Simulation summary

With GGA-PBEsol, we obtain for SrSnP (space group P4/nmm) (r2SCAN structure) (remark: without dispersion, so weakly bound layers or chains may lie too far apart) a product ρλ of resistivity and mean free path (constant mean free path, along a) of 19.9 ×10⁻¹⁶ Ω m², a product ρλ of resistivity and mean free path (constant mean free path, along c) of 76.4 ×10⁻¹⁶ Ω m² and a product ρλ of resistivity and mean free path (constant mean free path, from the conductivity's mean over directions) of 26.4 ×10⁻¹⁶ Ω m².

Calculations on D023 zirconium trialuminide (tetragonal D0₂₃ phase, Pearson symbol tI16) with GGA-PBEsol (remark: not checked against measurements) yield a product ρλ of resistivity and mean free path (constant mean free path, along a) of 15.9 ×10⁻¹⁶ Ω m², a product ρλ of resistivity and mean free path (constant mean free path, along c) of 30.5 ×10⁻¹⁶ Ω m² and a product ρλ of resistivity and mean free path (constant mean free path, averaged over directions) of 19.0 ×10⁻¹⁶ Ω m².

Calculations on Re3B (space group Cmcm) with r²SCAN (remark: not checked against measurements; the phonons aren't converged; the lattice has imaginary phonons at 295 K in one or more functionals) yield a product ρλ of resistivity and mean free path (constant mean free path, along a) of 7.24 ×10⁻¹⁶ Ω m², a product ρλ of resistivity and mean free path (constant mean free path, along b) of 15.9 ×10⁻¹⁶ Ω m², a product ρλ of resistivity and mean free path (constant mean free path, along c) of 8.29 ×10⁻¹⁶ Ω m² and a product ρλ of resistivity and mean free path (constant mean free path, averaged over directions) of 9.33 ×10⁻¹⁶ Ω m².

With r²SCAN, we obtain for CaCd2 (space group P63/mmc) (r2SCAN structure) a product ρλ of resistivity and mean free path (constant mean free path, along a) of 18.6 ×10⁻¹⁶ Ω m², a product ρλ of resistivity and mean free path (constant mean free path, along c) of 18.2 ×10⁻¹⁶ Ω m² and a product ρλ of resistivity and mean free path (constant mean free path, from the conductivity's mean over directions) of 18.5 ×10⁻¹⁶ Ω m².

Calculations on cubic Laves phase Al2La with r2SCAN+SOC (remark: not checked against measurements) yield a product ρλ of resistivity and mean free path (constant mean free path) of 16.6 ×10⁻¹⁶ Ω m².

With LAK, we obtain for CaCu5 (space group No. 191) (relaxed using the r2SCAN functional) a product ρλ of resistivity and mean free path (constant mean free path, along a) of 12.1 ×10⁻¹⁶ Ω m², a product ρλ of resistivity and mean free path (constant mean free path, along c) of 6.74 ×10⁻¹⁶ Ω m² and a product ρλ of resistivity and mean free path (constant mean free path, from the conductivity's mean over directions) of 9.58 ×10⁻¹⁶ Ω m².

With TASK, we obtain for PdAl (space group No. 198) (remark: not checked against measurements) a product ρλ of resistivity and mean free path (constant mean free path) of 18.5 ×10⁻¹⁶ Ω m².

With RPBE, we obtain for LuOs2Si2 (space group No. 139) (remark: not checked against measurements) a product ρλ of resistivity and mean free path (constant mean free path, along a) of 13.3 ×10⁻¹⁶ Ω m², a product ρλ of resistivity and mean free path (constant mean free path, along c) of 9.69 ×10⁻¹⁶ Ω m² and a product ρλ of resistivity and mean free path (constant mean free path, averaged over directions) of 11.9 ×10⁻¹⁶ Ω m².

With HSE, we obtain for YPdPb (space group No. 189) (relaxed using the r2SCAN functional) a product ρλ of resistivity and mean free path (constant mean free path, along a) of 58.2 ×10⁻¹⁶ Ω m², a product ρλ of resistivity and mean free path (constant mean free path, along c) of 13.0 ×10⁻¹⁶ Ω m² and a product ρλ of resistivity and mean free path (constant mean free path, from the conductivity's mean over directions) of 27.0 ×10⁻¹⁶ Ω m².

Calculations on LiCu2Ge (space group No. 225) with HSE (remark: not checked against measurements) yield a product ρλ of resistivity and mean free path (constant mean free path) of 9.42 ×10⁻¹⁶ Ω m².

Calculations on Ca2Pd3Ge (space group No. 166) with r2SCAN+SOC (remark: not checked against measurements) yield a product ρλ of resistivity and mean free path (constant mean free path, along a) of 27.5 ×10⁻¹⁶ Ω m², a product ρλ of resistivity and mean free path (constant mean free path, along c) of 13.9 ×10⁻¹⁶ Ω m² and a product ρλ of resistivity and mean free path (constant mean free path, averaged over directions) of 20.7 ×10⁻¹⁶ Ω m².

Calculations on NbRh3 (space group No. 194) (relaxed using the r2SCAN functional) with HSE yield a product ρλ of resistivity and mean free path (constant mean free path, along a) of 10.4 ×10⁻¹⁶ Ω m², a product ρλ of resistivity and mean free path (constant mean free path, along c) of 8.15 ×10⁻¹⁶ Ω m² and a product ρλ of resistivity and mean free path (constant mean free path, from the conductivity's mean over directions) of 9.52 ×10⁻¹⁶ Ω m².

Calculations on beta-ditantalum nitride (relaxed using the r2SCAN functional) with LAK yield a product ρλ of resistivity and mean free path (constant mean free path, along a) of 25.7 ×10⁻¹⁶ Ω m², a product ρλ of resistivity and mean free path (constant mean free path, along c) of 10.1 ×10⁻¹⁶ Ω m² and a product ρλ of resistivity and mean free path (constant mean free path, from the conductivity's mean over directions) of 17.0 ×10⁻¹⁶ Ω m².

Calculations on WRh3 (space group No. 194) with r²SCAN (remark: not checked against measurements) yield a product ρλ of resistivity and mean free path (constant mean free path, along a) of 11.6 ×10⁻¹⁶ Ω m², a product ρλ of resistivity and mean free path (constant mean free path, along c) of 8.23 ×10⁻¹⁶ Ω m² and a product ρλ of resistivity and mean free path (constant mean free path, averaged over directions) of 10.2 ×10⁻¹⁶ Ω m².

With r2SCAN+SOC, we obtain for 1T'-tantalum ditelluride (space group No. 12) (r²SCAN geometry, b < c < a setting) (remark: without dispersion, so weakly bound layers or chains may lie too far apart) a product ρλ of resistivity and mean free path (constant mean free path, from the conductivity's mean over directions) of 45.5 ×10⁻¹⁶ Ω m².

Calculations on BaPd2Sb2 (space group No. 129) (relaxed using the r2SCAN functional) with r²SCAN yield a product ρλ of resistivity and mean free path (constant mean free path, along a) of 12.8 ×10⁻¹⁶ Ω m², a product ρλ of resistivity and mean free path (constant mean free path, along c) of 71.6 ×10⁻¹⁶ Ω m² and a product ρλ of resistivity and mean free path (constant mean free path, from the conductivity's mean over directions) of 17.6 ×10⁻¹⁶ Ω m².

With r2SCAN+SOC, we obtain for BaPb3 (space group No. 166) (relaxed using the r2SCAN functional) a product ρλ of resistivity and mean free path (constant mean free path, along a) of 41.7 ×10⁻¹⁶ Ω m², a product ρλ of resistivity and mean free path (constant mean free path, along c) of 22.3 ×10⁻¹⁶ Ω m² and a product ρλ of resistivity and mean free path (constant mean free path, from the conductivity's mean over directions) of 32.3 ×10⁻¹⁶ Ω m².

With HSE, we obtain for Li7Ge2 (space group No. 65) (r2SCAN-optimized geometry with lattice parameters c < a < b) a product ρλ of resistivity and mean free path (constant mean free path, along a) of 60.8 ×10⁻¹⁶ Ω m², a product ρλ of resistivity and mean free path (constant mean free path, along b) of 165 ×10⁻¹⁶ Ω m², a product ρλ of resistivity and mean free path (constant mean free path, along c) of 26.8 ×10⁻¹⁶ Ω m² and a product ρλ of resistivity and mean free path (constant mean free path, from the conductivity's mean over directions) of 50.2 ×10⁻¹⁶ Ω m².

Calculations on ScRh6P4 (space group No. 174) (relaxed using the r2SCAN functional) with r²SCAN yield a product ρλ of resistivity and mean free path (constant mean free path, along a) of 62.5 ×10⁻¹⁶ Ω m², a product ρλ of resistivity and mean free path (constant mean free path, along c) of 16.4 ×10⁻¹⁶ Ω m² and a product ρλ of resistivity and mean free path (constant mean free path, from the conductivity's mean over directions) of 32.3 ×10⁻¹⁶ Ω m².

Calculations on Ru2B3 (space group No. 194) with r²SCAN (remark: not checked against measurements) yield a product ρλ of resistivity and mean free path (constant mean free path, along a) of 13.1 ×10⁻¹⁶ Ω m², a product ρλ of resistivity and mean free path (constant mean free path, along c) of 19.5 ×10⁻¹⁶ Ω m² and a product ρλ of resistivity and mean free path (constant mean free path, averaged over directions) of 14.8 ×10⁻¹⁶ Ω m².

With r²SCAN, we obtain for SrIr2B2 (space group Fddd) (r2SCAN structure, axes a < b < c) a product ρλ of resistivity and mean free path (constant mean free path, along a) of 43.4 ×10⁻¹⁶ Ω m², a product ρλ of resistivity and mean free path (constant mean free path, along b) of 28.5 ×10⁻¹⁶ Ω m², a product ρλ of resistivity and mean free path (constant mean free path, along c) of 67.0 ×10⁻¹⁶ Ω m² and a product ρλ of resistivity and mean free path (constant mean free path, from the conductivity's mean over directions) of 41.1 ×10⁻¹⁶ Ω m².

Calculations on L12 scandium trialuminide (space group No. 221) (relaxed using the r2SCAN functional) with GGA-PBEsol yield a product ρλ of resistivity and mean free path (constant mean free path) of 13.1 ×10⁻¹⁶ Ω m².

With r²SCAN, we obtain for Li5Tl2 (space group No. 166) (relaxed using the r2SCAN functional) a product ρλ of resistivity and mean free path (constant mean free path, along a) of 12.7 ×10⁻¹⁶ Ω m², a product ρλ of resistivity and mean free path (constant mean free path, along c) of 12.7 ×10⁻¹⁶ Ω m² and a product ρλ of resistivity and mean free path (constant mean free path, from the conductivity's mean over directions) of 12.7 ×10⁻¹⁶ Ω m².

Calculations on PtTl2 (space group I4/mcm) (r2SCAN structure) with HSE yield a product ρλ of resistivity and mean free path (constant mean free path, along a) of 13.8 ×10⁻¹⁶ Ω m², a product ρλ of resistivity and mean free path (constant mean free path, along c) of 20.8 ×10⁻¹⁶ Ω m² and a product ρλ of resistivity and mean free path (constant mean free path, from the conductivity's mean over directions) of 15.5 ×10⁻¹⁶ Ω m².

With r2SCAN+SOC, we obtain for LiPtAl2 (space group No. 225) (relaxed using the r2SCAN functional) a product ρλ of resistivity and mean free path (constant mean free path) of 11.7 ×10⁻¹⁶ Ω m².

Calculations on D023 Pd3In (relaxed using the r2SCAN functional) with LAK yield a product ρλ of resistivity and mean free path (constant mean free path, along a) of 26.4 ×10⁻¹⁶ Ω m², a product ρλ of resistivity and mean free path (constant mean free path, along c) of 30.8 ×10⁻¹⁶ Ω m² and a product ρλ of resistivity and mean free path (constant mean free path, from the conductivity's mean over directions) of 27.7 ×10⁻¹⁶ Ω m².

With r2SCAN+SOC, we obtain for Pd5SnP (space group No. 123) (relaxed using the r2SCAN functional) a product ρλ of resistivity and mean free path (constant mean free path, along a) of 14.4 ×10⁻¹⁶ Ω m², a product ρλ of resistivity and mean free path (constant mean free path, along c) of 14.5 ×10⁻¹⁶ Ω m² and a product ρλ of resistivity and mean free path (constant mean free path, from the conductivity's mean over directions) of 14.4 ×10⁻¹⁶ Ω m².

With LAK, we obtain for pyrite-type PtBi2 (space group Pa-3) (r2SCAN structure) (remark: without dispersion, so weakly bound layers or chains may lie too far apart) a product ρλ of resistivity and mean free path (constant mean free path) of 31.4 ×10⁻¹⁶ Ω m².

Calculations on Ti6Si2B (space group No. 189) (relaxed using the r2SCAN functional) with HSE yield a product ρλ of resistivity and mean free path (constant mean free path, along a) of 46.9 ×10⁻¹⁶ Ω m², a product ρλ of resistivity and mean free path (constant mean free path, along c) of 7.90 ×10⁻¹⁶ Ω m² and a product ρλ of resistivity and mean free path (constant mean free path, from the conductivity's mean over directions) of 17.7 ×10⁻¹⁶ Ω m².

Calculations on Cu3Au-type Mg3In with TASK (remark: not checked against measurements) yield a product ρλ of resistivity and mean free path (constant mean free path) of 11.2 ×10⁻¹⁶ Ω m².

With GGA-PBEsol, we obtain for Pd3Bi2S2 (space group No. 199) (relaxed using the r2SCAN functional) a product ρλ of resistivity and mean free path (constant mean free path) of 29.5 ×10⁻¹⁶ Ω m².

Calculations on Ti5Ge3 (space group No. 193) (relaxed using the r2SCAN functional) with r²SCAN yield a product ρλ of resistivity and mean free path (constant mean free path, along a) of 29.2 ×10⁻¹⁶ Ω m², a product ρλ of resistivity and mean free path (constant mean free path, along c) of 16.9 ×10⁻¹⁶ Ω m² and a product ρλ of resistivity and mean free path (constant mean free path, from the conductivity's mean over directions) of 23.5 ×10⁻¹⁶ Ω m².